DFT results

- rhombohedral (H3O)2Sr(SO4)2 (R-3): G₀W₀@r2SCAN (with r2SCAN's spin-orbit coupling added) calculated least direct gap by G0W0 with spin-orbit coupling 9.81 eV, calculated excess of the least direct gap over the band gap by G0W0 with spin-orbit coupling 0.10 eV
- cubic Sr2AlSbO6 (Fm-3m): G₀W₀@r2SCAN (with r2SCAN's spin-orbit coupling added) calculated least direct gap by G0W0 with spin-orbit coupling 5.07 eV, calculated excess of the least direct gap over the band gap by G0W0 with spin-orbit coupling 0.00 eV
- TlAtF6 (R-3): G₀W₀@r2SCAN (with r2SCAN's spin-orbit coupling added) calculated least direct gap by G0W0 with spin-orbit coupling 5.81 eV, calculated excess of the least direct gap over the band gap by G0W0 with spin-orbit coupling 0.27 eV
- rhombohedral Tl3AsS3 (R3m): G₀W₀@r2SCAN (with r2SCAN's spin-orbit coupling added) calculated least direct gap by G0W0 with spin-orbit coupling 1.75 eV, calculated excess of the least direct gap over the band gap by G0W0 with spin-orbit coupling 0.00 eV
- monoclinic CdSbS2Br (C2/m): G₀W₀@r2SCAN (with r2SCAN's spin-orbit coupling added) calculated least direct gap by G0W0 with spin-orbit coupling 2.52 eV, calculated excess of the least direct gap over the band gap by G0W0 with spin-orbit coupling 0.02 eV
- MgCd(SeO3)2 (P21/c): G₀W₀@r2SCAN (with r2SCAN's spin-orbit coupling added) calculated least direct gap by G0W0 with spin-orbit coupling 6.19 eV, calculated excess of the least direct gap over the band gap by G0W0 with spin-orbit coupling 0.11 eV
- monoclinic Rb3YCl6 (P2_1/c): G₀W₀@r2SCAN (with r2SCAN's spin-orbit coupling added) calculated least direct gap by G0W0 with spin-orbit coupling 8.78 eV, calculated excess of the least direct gap over the band gap by G0W0 with spin-orbit coupling 0.09 eV
- CsYTe2 (P63/mmc): G₀W₀@r2SCAN (with r2SCAN's spin-orbit coupling added) calculated least direct gap by G0W0 with spin-orbit coupling 3.11 eV, calculated excess of the least direct gap over the band gap by G0W0 with spin-orbit coupling 0.75 eV